Calculations on olivine-type Ca2SiSe4 with r²SCAN+rVV10 and r²SCAN yield an effective longitudinal optical phonon frequency of 32 meV. Calculations on Cs2VO(P2O7) (space group Pnma) with r²SCAN+U and HSE06 yield a frequency ω of the strongest infrared-active mode of 1209 1/cm, a maximum IR mode intensity of 1236 km/mol, a total infrared intensity of 8614 km/mol and a highest polar longitudinal optical phonon frequency of 1259 1/cm. Calculations on CsK2Ag3Bi2 (space group R-3m) with r²SCAN+rVV10 yield an average phonon frequency of the Cs atoms of 53 1/cm, an average phonon frequency of the K atoms of 103 1/cm, an average phonon frequency of the Ag atoms of 79 1/cm and an average phonon frequency of the Bi atoms of 75 1/cm. Calculations on Nd3Si2O8Cl (space group C2/c) with DFT-r2SCAN yield a frequency ω of the strongest infrared-active mode of 918 1/cm, a maximum IR mode intensity of 1381 km/mol, a total infrared intensity of 9454 km/mol and a highest polar longitudinal optical phonon frequency of 1040 1/cm.